Computed values

1. Sr-Pt-Ag compound SrPtAg4 (space group P-6m2, #187): TM heat of formation -0.19 eV atom⁻¹
2. ordered HgSe0.125Te0.875 (space group R3m, #160): MACE-MPA-0 (machine-learned potential) Hill-averaged shear modulus GH 14.29 GPa, Young's modulus E in the Hill approximation 38.04 GPa, c11 61.19 GPa, c12 28.02 GPa, c13 23.48 GPa, c33 65.98 GPa
3. Cu-Ga-Sn compound Cu4Ga3Sn3 (space group P3m1, #156): MACE-MPA-0 (machine-learned potential) c44 24.98 GPa, VRH Poisson's ratio 0.352, longitudinal sound velocity vl (polycrystalline) 3.583 km/s, speed of sound (shear waves, polycrystal) 1.710 km/s, Debye temperature from elastic constants 215.1 K
4. Li2InBS4 (space group I-4, #82): DFT-HSE06 calculated band gap Eg 4.19 eV